Computed values

## BCl3 on a fluorinated bixbyite In2O3(111) slab with 10.1 surface F per nm², molecular adsorbate, areal density 0.56 nm⁻²
r2SCAN+rVV10 results
remark: one of several forms of this termination; a bond of the surface opens
minimum Cl-In distance between adsorbate Cl and surface In: 2.68 angstrom
minimum B-F distance between adsorbate B and surface F: 1.41 angstrom
largest change in B–Cl bond distance upon adsorption: 0.173 angstrom